Simulation summary

r2SCAN+rVV10 with HSE06 band edges predicts that rhombohedral TlSbTe2 (0001) grown on cubic GaAs (111)B has an E_v(TlSbTe2) - E_v(GaAs) of -0.290 eV and an E_c(TlSbTe2) - E_c(GaAs) of -1.49 eV.
r2SCAN+rVV10 with HSE06 band edges predicts that a vertical phosphorene/HfNI heterostructure of monolayers has an E_c(phosphorene) - E_c(HfNI) of 0.0509 eV.
r2SCAN+rVV10 with HSE06 band edges gives a film of hexagonal Mg (10-11) on cubic Pr2O3 (110) (remark: this method failed a lab check: a barrier's change between two metals on one substrate; 4f levels left out) an electron Schottky barrier of 1.09 eV and a hole Schottky barrier of 3.96 eV.
r2SCAN+rVV10 with HSE06 band edges predicts that Fm-3m NdSb(100) on Pm-3m Sr3BiN(100) (remark: this method failed a lab check: a barrier's change between two metals on one substrate; 4f levels left out) has an electron Schottky barrier of 0.524 eV.
r2SCAN+rVV10 with HSE06 band edges gives rhombohedral CuCrO2 (1-102) grown on tetragonal ZnIn2Te4 (100) an E_v(CuCrO2) - E_v(ZnIn2Te4) of 0.335 eV and an E_c(CuCrO2) - E_c(ZnIn2Te4) of 2.15 eV.
DFT-r2SCAN gives DyAl3 [Pm-3m] (remark: 4f moments left out) a net magnetization of 0.0 μ_B/atom.
r2SCAN+rVV10 gives P4/mmm MnPt(110) on P63/mmc MoTe2(0001) a d_min (film–substrate) of 2.70 Å and an interface dipole potential step ΔV of 0.278 eV.
r2SCAN+rVV10 predicts that hexagonal Ti (0001) on an orthorhombic Y3Ge4 (001) substrate has a work of separation W_sep of 3.23 J/m², a d_min (film–substrate) of 2.51 Å and a ΔΦ (Ti relative to Y3Ge4) of 0.378 eV.